{"compound": "an adatom of O on free-standing monolayer SnSe (puckered)", "method": "r²SCAN+rVV10", "remark": "the same atoms are lower as another defect; one charge is never the lowest in HSE06 (negative U); an unsure charge correction; such values missed their lab check", "transition level ε(1−/2−) measured from the VBM [eV]": 0.55, "transition level ε(1−/2−) measured down from the CBM [eV]": 0.83, "(-1/-2) charge transition level relative to the vacuum level [eV]": -4.10}